Simulation summary

When the reaction Hf* + 4 F* + 4 CH3COOH(g) → Hf vacancy + Hf(CH3COO)4(g) + 4 HF(g) at a top Hf atom (originally bonded to 6 F) on HfF4 (100) (surface unit cell of 1.52 nm²) is calculated with r2SCAN+rVV10 (remark: this method missed its lab check on which materials etch), the overall ΔE per removed atom is 3.88 eV.
When the reaction Al* + 3 F* + H2O(g) → AlF2(OH)(g) + HF(g) at the added Al atom (originally bonded to 5 F) on AlF3/α-AlF3(01-12) with one AlF3 unit added (surface unit cell of 1.92 nm²) is calculated with HSE06-D3(BJ)//r2SCAN+rVV10 (remark: r2SCAN+rVV10 missed its lab check on which materials etch), the overall ΔE per removed atom is 3.62 eV.
When the reaction La* + 3 Cl* + en(g) → La vacancy + LaCl3(en)(g) (en = ethylenediamine) at a top La atom (originally bonded to 8 Cl) on LaCl3 (10-10) (surface unit cell of 1.96 nm²) is calculated with r2SCAN+rVV10 (remark: not checked against measurements), the overall ΔE per removed atom is 2.81 eV.
We ran HSE06-D3(BJ)//r2SCAN+rVV10 on the reaction Zr* + 4 F* + 3 C2H6(g) → Zr vacancy + ZrF(C2H5)3(g) + 3 HF(g) at a top Zr atom (originally bonded to 6 F; already out on the surface, 6.4 Å from its lattice site) on fluorinated m-ZrO2(-111) with 18.0 F/nm² (restructured surface, 1.33 nm² supercell) (remark: r2SCAN+rVV10 missed its lab check on which materials etch; the last uptake includes an O atom's return to its site; the surface has many rebuilt forms, and lower ones may exist; the surface is metastable, as it has a lower form) and found that its overall ΔE per removed atom is 9.74 eV.
We ran rev-vdW-DF2//r2SCAN+rVV10 on the etch reaction HfF4(s) + Hdmae(g) → HfF3(dmae)(g) + HF(g) (dmae = 2-dimethylaminoethoxide) of bulk solid HfF4 (C2/c) (remark: only r2SCAN+rVV10 has a lab check's verdict) and found that its overall ΔE per removed atom is 1.73 eV.
When the etch reaction ScF3(s) + 2 H2O(g) → ScF(OH)2(g) + 2 HF(g) of bulk solid ScF3 (Pm-3m) is calculated with HSE06-D3(BJ)//r2SCAN+rVV10 (remark: only r2SCAN+rVV10 has a lab check's verdict), the overall ΔE per removed atom is 4.86 eV.
We ran RPBE//r2SCAN+rVV10 on the etch reaction GaF3(s) + 2 H2O(g) → GaF(OH)2(g) + 2 HF(g) of bulk GaF3 (R-3c) (remark: only r2SCAN+rVV10 has a lab check's verdict) and found that its overall ΔE per removed atom is 1.55 eV.
When the etch reaction ZnF2(s) + N2H4(g) → ZnF2(N2H4)(g) of bulk solid ZnF2 (P42/mnm) is calculated with RPBE//r2SCAN+rVV10 (remark: only r2SCAN+rVV10 has a lab check's verdict), the overall ΔE per removed atom is 0.58 eV.
When the reaction Zr* + 4 F* + 2 Hdmae(g) → ZrF2(dmae)2(g) + 2 HF(g) (dmae = 2-dimethylaminoethoxide) at the added Zr atom (originally bonded to 6 F) on β-ZrF4(100) with one added ZrF4 unit (1.54 nm² cell) is calculated with HSE06-D3(BJ)//r2SCAN+rVV10 (remark: r2SCAN+rVV10 missed its lab check on which materials etch), the overall ΔE per removed atom is 1.43 eV.
We ran ωB97M-V//r2SCAN+rVV10 on the reaction Y* + 3 F* + 2 HCl(g) → YFCl2(g) + 2 HF(g) at the added Y atom (originally bonded to 6 F) on YF3(010) slab with one more YF3 unit (surface unit cell of 1.66 nm²) (remark: r2SCAN+rVV10 missed its lab check on which materials etch) and found that its overall ΔE per removed atom is 3.45 eV.